Calculated properties

Within r2SCAN meta-GGA, Rh₂CdGa (space group P4/mmm) is found to have a calculated band gap of 0.00 eV. CmAlH6 (space group R-3m) was studied in HSE06 hybrid DFT, where its calculated band gap equals 3.02 eV. La₃YBi₄ (space group Cmmm) was studied in HSE06 hybrid DFT, where its calculated band gap equals 0.00 eV. Within HSE06 hybrid DFT, yavapaiite-type BaGe(PO₄)₂ is found to have a calculated band gap of 6.54 eV. VI2·2H2O (space group P-1) was studied in HSE06 hybrid DFT, where its calculated band gap equals 3.69 eV. SmUO₄ (space group R3̄m) was studied in HSE06 hybrid DFT (remark: 4f levels left out), where its calculated band gap equals 2.74 eV. Ti2TaW (space group Imma) was studied in r2SCAN meta-GGA, where its calculated band gap equals 0.00 eV. AlSnS₂ (space group R3̄m) was studied in r2SCAN meta-GGA, where its calculated band gap equals 0.00 eV.